Computed values

* HgSn2Bi2 (I4/mmm): r2SCAN+rVV10, with independent particles k_film(248 nm) 2.86, Re(ñ) of the film at 248 nm 0.88
* CoTi2O2(PO4)2 (P21/c): r2SCAN+U with the gap of HSE06, with independent particles k_film(248 nm) 0.41, Re(ñ) of the film at 248 nm 2.54
* Ba3LaO4 (C2/m): r2SCAN, with independent particles k_film(248 nm) 0.35, Re(ñ) of the film at 248 nm 2.23
* Sr2Zn3Si (Fmmm): r2SCAN, with independent particles k_film(248 nm) 1.86, Re(ñ) of the film at 248 nm 1.42